Simulation summary

With r2SCAN+rVV10, we obtain for Ga2HfBr6 (space group P-31m) a m*_DOS (electrons) of 8.7 mₑ, an effective density of states in the conduction band at 300 K of 6.5e+20 per cm³, an E_CB2 − E_CB1 of 0.00 eV, a hole effective mass m_p* of 0.57 mₑ, a valence band DOS mass of 0.69 mₑ and an effective density of states in the valence band at 300 K of 1.4e+19 per cm³.
With r2SCAN+rVV10, we obtain for C8H20Cu4N2O18P4 (space group #2) a m*_DOS (electrons) of 15 mₑ, an effective density of states in the conduction band at 300 K of 1.4e+21 per cm³, an energy distance to the next-lowest conduction band with the same spin orientation of 0.00 eV, a hole effective mass m_p* of 48 mₑ, a valence band DOS mass of 11 mₑ and an effective density of states in the valence band at 300 K of 9.3e+20 per cm³.
With r²SCAN, we obtain for ZnCuAcP2 (space group #156) a m*_DOS (electrons) of 0.97 mₑ, an effective density of states in the conduction band at 300 K of 2.4e+19 per cm³, an E_CB2 − E_CB1 of 1.57 eV, a hole effective mass m_p* of 0.39 mₑ, a valence band DOS mass of 0.80 mₑ and an effective density of states in the valence band at 300 K of 1.8e+19 per cm³.
With r²SCAN, we obtain for ThNa2Cs2O4 (space group #12) a m*_DOS (electrons) of 0.52 mₑ, an effective density of states in the conduction band at 300 K of 9.4e+18 per cm³, an E_CB2 − E_CB1 of 1.09 eV, a hole effective mass m_p* of 6.7 mₑ, a valence band DOS mass of 7.7 mₑ and an effective density of states in the valence band at 300 K of 5.3e+20 per cm³.
Calculations on C23H16S (space group #2) with r2SCAN+rVV10 yield a m*_DOS (electrons) of 5.9 mₑ, an effective density of states in the conduction band at 300 K of 3.6e+20 per cm³, an E_CB2 − E_CB1 of 0.04 eV, a hole effective mass m_p* of 8.5 mₑ, a valence band DOS mass of 9.9 mₑ and an effective density of states in the valence band at 300 K of 7.8e+20 per cm³.
With r2SCAN+rVV10, we obtain for Pb2CeCl8 (space group C2/m) a m*_DOS (electrons) of 36 mₑ, an effective density of states in the conduction band at 300 K of 5.5e+21 per cm³, an E_CB2 − E_CB1 of 0.08 eV, a hole effective mass m_p* of 4.3 mₑ, a valence band DOS mass of 9.8 mₑ and an effective density of states in the valence band at 300 K of 7.7e+20 per cm³.
With r2SCAN+U, we obtain for W3Cr2O12 (space group #148) a m*_DOS (electrons) of 19 mₑ, an effective density of states in the conduction band at 300 K of 2e+21 per cm³, an energy distance to the next-lowest conduction band with the same spin orientation of 0.00 eV, a hole effective mass m_p* of 45 mₑ, a valence band DOS mass of 19 mₑ and an effective density of states in the valence band at 300 K of 2.2e+21 per cm³.
Calculations on EuCa3N2I2 (space group #156) with r²SCAN yield a m*_DOS (electrons) of 1.8 mₑ, an effective density of states in the conduction band at 300 K of 6e+19 per cm³, an energy distance to the next-lowest conduction band with the same spin orientation of 0.64 eV, an opposite-spin CB edge relative to the overall CB minimum of 0.39 eV, a valence band DOS mass of 26 mₑ and an effective density of states in the valence band at 300 K of 3.3e+21 per cm³.
Calculations on NpCu2Na2Te4 (space group #2) with r2SCAN+rVV10 yield a m*_DOS (electrons) of 6.4 mₑ, an effective density of states in the conduction band at 300 K of 4.1e+20 per cm³, an energy distance to the next-lowest conduction band with the same spin orientation of 0.04 eV, a hole effective mass m_p* of 1.9 mₑ, a valence band DOS mass of 3.4 mₑ and an effective density of states in the valence band at 300 K of 1.6e+20 per cm³.
Calculations on AgNa5F6 (space group #12) with r²SCAN yield a m*_DOS (electrons) of 0.61 mₑ, an effective density of states in the conduction band at 300 K of 1.2e+19 per cm³, an E_CB2 − E_CB1 of 4.55 eV, a hole effective mass m_p* of 19 mₑ, a valence band DOS mass of 24 mₑ and an effective density of states in the valence band at 300 K of 2.9e+21 per cm³.
With r2SCAN+rVV10, we obtain for AgIn3Te4 (space group P-4m2) a m*_DOS (electrons) of 0.34 mₑ, an effective density of states in the conduction band at 300 K of 5.1e+18 per cm³, an E_CB2 − E_CB1 of 1.22 eV, a hole effective mass m_p* of 0.46 mₑ, a valence band DOS mass of 1.3 mₑ and an effective density of states in the valence band at 300 K of 3.9e+19 per cm³.
With r2SCAN+rVV10, we obtain for InTlP2S7 (space group #5) a m*_DOS (electrons) of 1.2 mₑ, an effective density of states in the conduction band at 300 K of 3.4e+19 per cm³, an E_CB2 − E_CB1 of 0.59 eV, a hole effective mass m_p* of 1.4 mₑ, a valence band DOS mass of 2.4 mₑ and an effective density of states in the valence band at 300 K of 9.6e+19 per cm³.